Calculated properties

The (1 1 1) face of barium tin oxide (Ba₈SnO₆) (Amm2) was studied in r2SCAN (remark: perhaps lowered by a distortion), where its γ_surf equals 0.4 J m⁻². Within r2SCAN, the (1 0 3) face of tantalum niobium carbide (TaNb₄C₅) (Immm) is found to have a vacuum work function of 3.7 eV. the Zr-Zn-Ga compound ZrZnGa₂ (P4/mmm) was studied in r2SCAN, where its density equals 7.44 g/cm3, its energy above the convex hull of competing phases equals -12 meV per atom, its atomisation energy per atom equals 3.74 eV/atom and its DOS(EF) equals 0.22 per eV per atom. Within r2SCAN, Y2ScIrS6 (P21/c) is found to have a shear modulus of elasticity of 45 GPa and a Young's modulus of 116 GPa. CaInN (P63mc) was studied in r2SCAN, where its ΔEf equals -0.7 eV/atom. Within r2SCAN, the Nb-Ni-Al compound Nb₃Ni₆Al₂ (Im3̄m) is found to have a density of 7.98 g/cm3, an energy above the convex hull of competing phases of 43 meV per atom, an atomisation energy per atom of 5.30 eV/atom and a DOS(EF) of 0.82 per eV per atom. Within HSE06+D3, InSeBr (R3m) is found to have a volume per atom of 27 A^3/atom. Within HSE06, SbO(AsO4) (C2/c) is found to have a theoretical band gap Eg of 4.1 eV. Within r2SCAN, ZnYPO (R3̄m) is found to have a ΔEf of -2.1 eV/atom. Within r2SCAN+D4, bismuth oxide (BiO₂) (C2/c) is found to have a shear modulus of elasticity of 50 GPa and a Young's modulus of 127 GPa. cesium scandium hafnium telluride (CsSc₁₆Hf₆Te₃₆) (R3) was studied in r2SCAN+rVV10, where its shear modulus of elasticity equals 25 GPa and its Young's modulus equals 62 GPa. The (101̄0) face of nickel cadmium zinc boride (Ni₆CdZnB₄) (P6₄22) was studied in r2SCAN, where its H adsorption energy (r2SCAN) equals -0.88 eV, its E_ads of CH₃ (r2SCAN) equals -0.36 eV and its r²SCAN adsorption energy difference ΔE_H − ΔE_CH₃ equals -0.52 eV.